Computed values

CaCuSb (space group P63/mmc) by vdW-DF-cx → calculated band gap E$_{g}$ 0.00 eV
Ta$_{8}$Ni$_{3}$Pt (space group I4/m) by r2SCAN meta-GGA → ρ 15.73 g cm⁻³, mean nearest-neighbour (NN) spacing 2.545 Å, lattice constant a 8.836 Å, lattice parameter c 9.836 Å
C10H8I2N2Pt (space group C2/c) by HISS+SOC → calculated band gap E$_{g}$ 2.61 eV
Ti$_{5}$Ge$_{2}$Si$_{3}$ (space group P2/m), 1.5 GPa by LAK (remark: doubtful) → DOS within ~0.2 eV of E$_{F}$ 0.467 states/eV per atom